First-principles data

According to r²SCAN + SOC, holes in Sr2SnF8 (space group C2/m) has a Seebeck coefficient at 300 K (doping 1e+18 per cm³) of 732 μV/K, a Seebeck coefficient at 300 K (doping 1e+19 per cm³) of 534 μV/K, a Seebeck coefficient at 300 K (doping 1e+20 per cm³) of 334 μV/K and a Seebeck coefficient at 300 K (doping 1e+21 per cm³) of 122 μV/K.
At the HSE06 + SOC level, electrons in CaGe2O5 (space group Pbam) shows a Seebeck coefficient at 300 K (doping 1e+18 per cm³) of -350 μV/K, a Seebeck coefficient at 300 K (doping 1e+19 per cm³) of -166 μV/K and a Seebeck coefficient at 300 K (doping 1e+20 per cm³) of -47 μV/K.
According to HSE06 + SOC, conduction electrons in cubic AgIn5S8 has a Seebeck coefficient at 300 K (doping 1e+18 per cm³) of -238 μV/K, a Seebeck coefficient at 300 K (doping 1e+19 per cm³) of -84 μV/K and a Seebeck coefficient at 300 K (doping 1e+20 per cm³) of -23 μV/K.
According to HSE06 + SOC, electrons in SrMg2N2 (space group P-3m1) has a Seebeck coefficient at 300 K (doping 1e+18 per cm³) of -313 μV/K, a Seebeck coefficient at 300 K (doping 1e+19 per cm³) of -148 μV/K, a Seebeck coefficient at 300 K (doping 1e+20 per cm³) of -108 μV/K and a Seebeck coefficient at 300 K (doping 1e+21 per cm³) of -40 μV/K.
According to r²SCAN + SOC, electrons in Sr2MoO5 (space group P1) has a Seebeck coefficient at 300 K (doping 1e+18 per cm³) of -712 μV/K, a Seebeck coefficient at 300 K (doping 1e+19 per cm³) of -513 μV/K, a Seebeck coefficient at 300 K (doping 1e+20 per cm³) of -316 μV/K and a Seebeck coefficient at 300 K (doping 1e+21 per cm³) of -130 μV/K.
At the r²SCAN + SOC level, conduction electrons in Sr3SeO6 (space group P21/c) shows a Seebeck coefficient at 300 K (doping 1e+18 per cm³) of -503 μV/K, a Seebeck coefficient at 300 K (doping 1e+19 per cm³) of -312 μV/K, a Seebeck coefficient at 300 K (doping 1e+20 per cm³) of -162 μV/K and a Seebeck coefficient at 300 K (doping 1e+21 per cm³) of -60 μV/K.
At the r²SCAN + SOC level, holes in wolframite-type ScNbO4 (space group P2/c) shows a Seebeck coefficient at 300 K (doping 1e+18 per cm³) of 749 μV/K, a Seebeck coefficient at 300 K (doping 1e+19 per cm³) of 551 μV/K, a Seebeck coefficient at 300 K (doping 1e+20 per cm³) of 354 μV/K and a Seebeck coefficient at 300 K (doping 1e+21 per cm³) of 172 μV/K.
According to HSE06 + SOC, conduction electrons in hexagonal Na3Sb has a Seebeck coefficient at 300 K (doping 1e+18 per cm³) of -214 μV/K, a Seebeck coefficient at 300 K (doping 1e+19 per cm³) of -73 μV/K and a Seebeck coefficient at 300 K (doping 1e+20 per cm³) of -22 μV/K.
At the r²SCAN + SOC level, holes in LaZn2PN4 (space group I-42m) shows a Seebeck coefficient at 300 K (doping 1e+18 per cm³) of 548 μV/K, a Seebeck coefficient at 300 K (doping 1e+19 per cm³) of 352 μV/K, a Seebeck coefficient at 300 K (doping 1e+20 per cm³) of 181 μV/K and a Seebeck coefficient at 300 K (doping 1e+21 per cm³) of 108 μV/K.
At the r²SCAN + SOC level, holes in Al2Si2O7 (space group C2/c) shows a Seebeck coefficient at 300 K (doping 1e+18 per cm³) of 696 μV/K, a Seebeck coefficient at 300 K (doping 1e+19 per cm³) of 498 μV/K, a Seebeck coefficient at 300 K (doping 1e+20 per cm³) of 303 μV/K and a Seebeck coefficient at 300 K (doping 1e+21 per cm³) of 132 μV/K.
According to r²SCAN + SOC, electrons in Ag3Hg2In3Te8 (space group P-4) (remark: The undoped crystal's own electrons and holes change the coefficient by 10 μV/K or more up to 10¹⁸ per cm³ at 600 K and up to 10¹⁹ at 900 K, and the second set's often at heavier doping and lower temperature too. Those values hang on the gap, and on giving electrons and holes the same relaxation time. r2SCAN usually makes a gap too narrow. HSE06 gives these bands a gap of 0.48 eV) has a Seebeck coefficient at 300 K (doping 1e+18 per cm³) of -96 μV/K and a Seebeck coefficient at 300 K (doping 1e+19 per cm³) of -43 μV/K.
According to r²SCAN + SOC, holes in HgCdTe2 (space group Pmn21) (remark: The undoped crystal's own electrons and holes change the coefficient by 10 μV/K or more up to 10¹⁸ per cm³ at 300 K, up to 10¹⁹ at 600 K and up to 10²⁰ at 900 K, and the second set's often at heavier doping and lower temperature too. Those values, of which some even have their sign reversed, hang on the gap, and on giving electrons and holes the same relaxation time. r2SCAN usually makes a gap too narrow. HSE06 gives these bands a gap of 0.45 eV) has a Seebeck coefficient at 300 K (doping 1e+18 per cm³) of 278 μV/K, a Seebeck coefficient at 300 K (doping 1e+19 per cm³) of 227 μV/K, a Seebeck coefficient at 300 K (doping 1e+20 per cm³) of 102 μV/K and a Seebeck coefficient at 300 K (doping 1e+21 per cm³) of 26 μV/K.